Calculations on the (100) surface plane of monoclinic Na4GaI5 [C2/m] (6.6 Å thick film) with HISS yield an electron affinity of 2.28 eV.
Calculations on neutral interstitial Ba (Ba_i) in triclinic BaCrP2O7 [P-1] (44 atoms/cell) with r²SCAN yield a net spin moment of the cell of 18 μB and a largest spin moment on one atom of 3.928 μB.
Calculations on a slab cut parallel to the (100) plane of TiNb2Ga2 (around 14 Å in thickness, indices relative to the ordered structure's axes) with HSE (remark: doubtful: the cells may be in different spin or electronic states, so their differences needn't come from the stated change) yield a density of states within about 0.2 eV of the Fermi level of 0.630 states/eV per atom.
Calculations on a neutral vacant Bi site (VBi) (site 1 of 4) in tetragonal CaLa2Bi9 [P4/mmm] (24 atoms/cell) with HSE yield a density of states within about 0.4 eV of the Fermi level of 0.511 states/eV per atom.